1. monoclinic HfO2 [P2_1/c, #14], silicon atom occupying a hafnium lattice site paired with a zirconium atom occupying a hafnium lattice site, charge -1, spin 1/2, about C1 symmetry, nucleus: O with 3 Hf at 2.07 to 2.13 Å, 2.75 Å from the atom with the most spin: r2SCAN on HSE06 geometries ¹⁷O C_Q 0.88 MHz, integrated spin magnetization in the atom's Voronoi volume 0.051 electrons